DFT results

PBE0-D3(BJ) on r2SCAN+rVV10 geometries gives the reaction Si-N + H2S → Si-SH + H-N of one molecule with one Si-N bond in Si3N4 glass (single typical site: bond length 1.81 Å, Si under attack with 4 N neighbors, departing N with 3 Si neighbors and angles to the bond of 114° and 125°) (remark: barely checked against measurements; a learned potential made the glass; other bonds change too; probably about 0.2 eV too low, to judge by coupled cluster on molecules; the highest of 2 saddles; includes the molecule's move from another atom, where it may react more easily; a higher saddle may lie on the way) an activation energy Ea from the lowest-energy pre-reaction state at the bond of 0.99 eV.
r2SCAN+rVV10 predicts that the reaction HfCl4 → HfCl3* + Cl* (dissociative adsorption) on unpassivated β-Ga2O3(010) (1.37 nm² slab cell) (remark: this method missed its lab check on barriers) has an Ea from the adsorbed state of 0.18 eV, a saddle-point energy relative to the separated reactants of -3.71 eV and a reverse activation energy of 0.37 eV.